Simulation summary

[r2SCAN] L12 TiIr3 (Pm-3m), at 5 GPa: density of states N(E) averaged over approximately E_F ± 0.2 eV = 0.631 states/eV per atom, average Fermi velocity = 5.020 10⁵ m/s
[B1WC] tetragonal Na4Cs4PoTe3 (I4mm, tetragonal) (remark: doubtful: it includes the strain energy of another functional's geometry): mixing energy relative to CsNaPo and CsNaTe in the P4/nmm structure = 0.996 meV/atom
[HSE06] orthorhombic cesium silver iodide (CsAg2I3) (Immm, orthorhombic): ΔH_f = -0.89 eV/atom
[LDA] tetragonal CdSiN2 (I-42d, tetragonal), at 20 gigapascals: volume per atom = 10.5 Å³/atom
[PET-OMat-S (machine-learned potential)] RbGaBrCl2 (P1): Voigt–Reuss–Hill shear modulus = 2.15 GPa, Young's modulus (Voigt–Reuss–Hill average) = 5.70 GPa, ω_max(Γ) of the simulation cell = 340.5 1/cm, mixing energy relative to RbGaCl3 and RbGaBr3 in the C2/m structure = -0.405 meV/atom, ν_VRH = 0.324, polycrystalline longitudinal sound velocity = 1.739 km s⁻¹
[HSE06] orthorhombic WTiCN (Amm2, orthorhombic): net magnetization = 0.22 μB per atom
[r2SCAN] rhombohedral silver copper fluoride (AgCuF6) (R-3, rhombohedral), ε_biax = +1.2% in the (11-20) plane: volume per atom = 12.7 Å³/atom
[HSE06] TlSbF6 (R-3m), +3% shear strain between [1-100] and [11-20]: calculated minimum direct band gap = 5.780 eV
[WC] B1 AlN, +0.8% strain applied along the [111] axis: calculated band gap = 4.53 eV [measured: unstrained AlN (hexagonal): band gap 6.2 eV (300 K, direct)]
[PBEsol] tetragonal calcium tin phosphide (CaSnP2) (I-42d, tetragonal) (remark: doubtful: the cell is unstable against strain in DFT): elastic tensor component C11 = 116.5 GPa, elastic tensor component C12 = 48.29 GPa, elastic tensor component C13 = 34.71 GPa, elastic tensor component C33 = 28.38 GPa, elastic tensor component C44 = 14.76 GPa
[HSE12] hexagonal vanadium gallium tin carbide (V4GaSnC2) (P-6m2, hexagonal): lowest ω_opt(Γ) (< 0 if imaginary) = 92.34 1/cm
[MACE-MPA-0 (machine-learned potential)] orthorhombic Al3GaAs3Sb (Amm2, orthorhombic): volume per atom = 24.9 Å³/atom